Computed values

YTiVIr2 in F222 was studied in DFT (PBEsol) (remark: doubtful: it relaxed to a cell whose proportions differ from the given one's by over 8%), where its bulk modulus K equals 172 GPa.
Within PBEsol+DMFT, Co_{Cu} in CuSiO3 in P2_1/m, no. 11 (1 in 6) (remark: not the ground state) is found to have a long-time d-shell moment in the paramagnet (maximum over sites) of 2.870 μB and a maximum instantaneous local moment of a d shell of 2.896 μB.